Computed values

ordered Ta₁.₅Nb₀.₅TiC₃ (Pm, No. 6), neutral N interstitial, 24-atom simulation cell, with respect to the elemental phases | vdW-DF-cx (remark: doubtful: it includes the strain energy of another functional's geometry) | formation energy E_f: 3.2 eV
Sn2GeSi (R3m), neutral Si-on-Ge antisite, 28-atom cell, from the pure elements | DFT (r2SCAN) (remark: doubtful: it includes the strain energy of another functional's geometry) | formation energy E_f: 0.3 eV
HfTaC2 (P4/mmm), (110) surface, 4.5 Å film | DFT (PBEsol) | avg. NN distance r_NN: 2.197 Å | height difference between the highest and lowest nuclei in the film: 2.306 Å | smallest interatomic separation: 2.139 Å
CoAg (P-6m2, No. 187) | EAM (force field) | mean atomic volume: 14 Å^3/atom
RhCuAl₂ (P4/mmm, No. 123), substitutional Zn on the Al site, substitution level 1/16 | WC (remark: doubtful: it includes the strain energy of another functional's geometry) | substitution energy: 0.4 eV
inverse spinel MgGa2O4 (Imma), In substituting for Ga (4-fold site), 1 in 16 | DFT (PBE) | substitution energy: 1.0 eV
InCu3O2 (R-3m), (0001) surface, 16.2 Å film | DFT (PBEsol) | avg. NN distance r_NN: 1.922 Å | height difference between the highest and lowest nuclei in the film: 14.15 Å | smallest interatomic separation: 1.809 Å
VHf₂NbC₄ (Pmmm, No. 47), substitutional N on the C site (next to 4 Hf and 2 V), 6.25% N substitution | DFT (r2SCAN) | a-axis length: 3.171 Å | lattice parameter b: 4.499 Å | lattice constant c: 6.332 Å | avg. dopant–NN distance (6 neighbors): 2.276 Å | ΔV_atom/V_atom: -0.250 %
wurtzite HgS (P6₃mc, No. 186) | PET-MAD-S 1.6 (machine-learned potential) | formation enthalpy: -0.2 eV atom⁻¹ [experiment: HgS (P3121): formation enthalpy = -58.2 kJ/mol, or -0.302 eV/atom (298 K, red form)]
MgSn₃O₄ (Pmm2, No. 25), 2D slab, 2 monolayers | r2SCAN+D3(BJ) | calculated direct band gap: 1.811 eV
ordered In₀.₂₅Al₀.₇₅As (R3m, No. 160), neutral In on the Al site (site 3 of 3), 32-atom host supercell | DFT (PBE) | avg. 1NN radial relaxation around the defect (+ outward, − inward): 0.128 Å | maximum host-atom displacement Δr_max: 0.150 Å
Ba2HfZrSO5 (Imma) | SevenNet-0 (machine-learned potential) | G_VRH: 73.05 GPa | VRH-averaged elastic modulus E: 186.7 GPa | maximum phonon frequency at Γ (simulation cell): 719.7 cm⁻¹ | ΔE_mix vs. P4/mmm Ba₂HfZrO₆ and P4/mmm Ba₂HfZrS₆: 42.05 meV/atom | Voigt-Reuss-Hill Poisson ratio ν_VRH: 0.278 | longitudinal sound velocity v_l (polycrystalline): 6.044 km s⁻¹
AgIr₃ (Pm-3m, No. 221) | MACE-MPA-0 (machine-learned potential) | formation enthalpy: 0.5 eV atom⁻¹
CuZn, slab cut parallel to the (110) plane, about 8 Å thick, with silver in place of the outermost copper | rSCAN | density of electronic states g(E) within roughly 0.2 eV on either side of the Fermi level: 0.362 states/eV per atom
Al6P5N (P31m) | DFT (PBE) | a-axis length: 6.495 Å | lattice constant c: 6.133 Å
CrSBr, 2D slab | DFT (r2SCAN) | valence band maximum below the vacuum level: 6.6 eV